Calculated properties

CaLaInAl in F-43m, cubic; r2SCAN meta-GGA; absorption cross section per particle volume (C_abs/V) for a small sphere immersed in water, 400 to 700 nm 15 μm²/μm³; absorption cross section per particle volume (C_abs/V) for a small sphere immersed in water, 700 to 1350 nm 5.1 μm²/μm³
YBiS in P4/nmm; r²SCAN+rVV10; absorption cross section per particle volume (C_abs/V) for a small sphere immersed in water, 400 to 700 nm 35 μm²/μm³; absorption cross section per particle volume (C_abs/V) for a small sphere immersed in water, 700 to 1350 nm 1.1 μm²/μm³
Hf₂CoAl₃ in P6₃/mmc, hexagonal; r2SCAN meta-GGA; absorption cross section per particle volume (C_abs/V) for a small sphere immersed in water, 400 to 700 nm 13 μm²/μm³; absorption cross section per particle volume (C_abs/V) for a small sphere immersed in water, 700 to 1350 nm 5.1 μm²/μm³
HfTi₄In in Cmmm, orthorhombic; r2SCAN meta-GGA; absorption cross section per particle volume (C_abs/V) for a small sphere immersed in water, 400 to 700 nm 13 μm²/μm³; absorption cross section per particle volume (C_abs/V) for a small sphere immersed in water, 700 to 1350 nm 4.1 μm²/μm³